Computed values

r2SCAN+rVV10 gives a capacitor at V = 0 (film: wurtzite Al0.67Sc0.33N (0001), both electrodes: TiN (111) with Ti termination) (8 cation planes thick, ordered alloy with zigzag chains of the rarer cation, rock-salt TiN strained to fit the film, abrupt single-domain model, with Sc in place of all the outermost cations at its top interface, polarized toward the top interface, planes counted from the interface that the polarization points away from) (remark: not checked against measurements; the electrode is strained by up to 5.6%) an out-of-plane polar displacement of cations relative to anions in cation layer 1 of 0.62 Å, an out-of-plane polar displacement of cations relative to anions in cation layer 2 of 0.51 Å, an out-of-plane polar displacement of cations relative to anions in cation layer 3 of 0.52 Å, an out-of-plane polar displacement of cations relative to anions in cation layer 4 of 0.53 Å, an out-of-plane polar displacement of cations relative to anions in cation layer 5 of 0.53 Å and an out-of-plane polar displacement of cations relative to anions in cation layer 6 of 0.51 Å. r2SCAN+rVV10 predicts that a shorted MIM structure with VN(001) plates and a (001)-oriented P4mm BaTiO3 insulator (16 cation planes thick, ending in TiO2 below and BaO above, rock-salt VN strained to fit the film, abrupt single-domain model, polarized away from the top interface, planes counted from the interface that the polarization points away from) (remark: not checked against measurements) has an out-of-plane polar displacement of cations relative to anions in cation layer 1 of 0.57 Å, an out-of-plane polar displacement of cations relative to anions in cation layer 2 of 0.26 Å, an out-of-plane polar displacement of cations relative to anions in cation layer 3 of 0.21 Å, an out-of-plane polar displacement of cations relative to anions in cation layer 4 of 0.20 Å, an out-of-plane polar displacement of cations relative to anions in cation layer 5 of 0.16 Å and an out-of-plane polar displacement of cations relative to anions in cation layer 6 of 0.17 Å. r2SCAN+rVV10 gives a shorted capacitor of tetragonal (P4mm) PbTiO3 (001) between SrO-ended SrRuO3(001) electrodes (17 cation planes thick, ending in TiO2, cubic perovskite SrRuO3 strained to fit the film, abrupt single-domain model, with Nb in place of all the outermost cations at its top interface, polarized away from the top interface, reached by spontaneous reversal from the opposite polarity, planes counted from the interface that the polarization points away from) (remark: not checked against measurements) an out-of-plane polar displacement of cations relative to anions in cation layer 1 of 0.15 Å, an out-of-plane polar displacement of cations relative to anions in cation layer 2 of 0.44 Å, an out-of-plane polar displacement of cations relative to anions in cation layer 3 of 0.30 Å, an out-of-plane polar displacement of cations relative to anions in cation layer 4 of 0.41 Å, an out-of-plane polar displacement of cations relative to anions in cation layer 5 of 0.30 Å and an out-of-plane polar displacement of cations relative to anions in cation layer 6 of 0.41 Å. r2SCAN+rVV10 predicts that a shorted capacitor of tetragonal (P4mm) BaTiO3 (001) on SrO-ended SrRuO3(001) and under Pt(001) (17 cation planes terminated by TiO2, cubic perovskite SrRuO3 and fcc Pt electrodes strained to the film, abrupt, single domain, P pointing away from the top electrode, planes numbered from the top electrode) (remark: not checked against measurements) has an out-of-plane polar displacement of cations relative to anions in cation layer 1 of 0.05 Å, an out-of-plane polar displacement of cations relative to anions in cation layer 2 of 0.12 Å, an out-of-plane polar displacement of cations relative to anions in cation layer 3 of 0.13 Å, an out-of-plane polar displacement of cations relative to anions in cation layer 4 of 0.12 Å, an out-of-plane polar displacement of cations relative to anions in cation layer 5 of 0.13 Å and an out-of-plane polar displacement of cations relative to anions in cation layer 6 of 0.12 Å. r2SCAN+rVV10 gives a shorted capacitor of wurtzite AlN (0001) between CoAl(110) electrodes (8 cation planes thick, CsCl-type CoAl strained to fit the film, abrupt single-domain model, polarized from bottom to top, with one N vacancy in the outermost layer at the top interface, one per 42 Å², neutral cell, planes counted from the interface that the polarization points away from) (remark: not checked against measurements) an out-of-plane polar displacement of cations relative to anions in cation layer 1 of 0.58 Å, an out-of-plane polar displacement of cations relative to anions in cation layer 2 of 0.59 Å, an out-of-plane polar displacement of cations relative to anions in cation layer 3 of 0.59 Å, an out-of-plane polar displacement of cations relative to anions in cation layer 4 of 0.59 Å, an out-of-plane polar displacement of cations relative to anions in cation layer 5 of 0.59 Å and an out-of-plane polar displacement of cations relative to anions in cation layer 6 of 0.59 Å.